With SevenNet-l3i5 (machine-learned potential), we obtain for In$_2$TlAu$_3$Ba [Pm] a Hill-averaged shear modulus G$_H$ of 9.63 GPa, an E$_{Hill}$ of 27.00 GPa, a highest phonon frequency at q = 0 for the cell used in the calculation of 113.2 cm-1, a mixing energy relative to BaAu$_3$In$_3$ and BaAu$_3$Tl$_3$ in the Pmmn structure of 4.838 meV/atom, a ν$_{VRH}$ of 0.402 and a longitudinal sound velocity v$_l$ (polycrystalline) of 2.361 km/s. With r²SCAN, we obtain for MnTl$_2$Cl$_2$Br$_4$ [I4/mmm] an average electron effective mass of 0.55 mₑ.